Simulation summary

We ran r2SCAN on near-interfacial V_O defect containing 2 added F atoms, a-HfO$_{2}$ on a-InGa$_{3}$Zn$_{2}$O$_{8}$ (0.1 Å into the a-HfO$_{2}$ from interface 2) (remark: one site in one model; the defect moves or rebonds away from this site; a lower structure may be missing; not checked against measurements) and found that its DFT reaction energy of passivation against F$_{2}$ molecules, E$_{F}$ at mid-gap in amorphous InGa$_{3}$Zn$_{2}$O$_{8}$ (negative values exothermic) is -5.19 eV and its passivation reaction energy using 2 HF as the source and giving off H$_{2}$ (negative for exothermic), with E$_{F}$ at mid-gap of amorphous InGa$_{3}$Zn$_{2}$O$_{8}$ is 0.45 eV.